Computed values

Within r2SCAN+rVV10, the reaction Ca-O + HF → Ca-F + H-O of one molecule with one Ca-O bond in CaMgSi<sub>2</sub>O<sub>6</sub> (amorphous) (at one 2.36 Å bond picked as typical, with the attacked Ca bonded to 6 O, and the leaving O to 1 Si, 1 Mg and 1 Ca at angles of 104° and 129° to the bond, in the product) (remark: a learned potential made the glass; other bonds change too; the attacked bond doesn't fully break) is found to have a Bader effective charge of the Ca being attacked of 1.65 e, a Bader effective charge of the departing O atom of -1.53 e, a Bader charge on the F atom of the molecule of -0.87 e and a net Bader charge on the transferring H of 0.67 e.